At the DFT (r2SCAN) level, AuBa2O6Ta (I4/mmm, tetragonal) shows a D_calc of 8.37 g/cm3, an E_compound − E_competing phases of 91 meV/atom and an energy of cohesion of 5.72 eV per atom.